Computed values

| Compound | Space group | Method | Alloy formation enthalpy from the R32 parent compounds RbZn2BO3Cl2 and RbCd2BO3Cl2 [meV per atom] |
|---|---|---|---|
| rhombohedral CdZnRbBO3Cl2 | R3, #146 | LDA | -1.753 |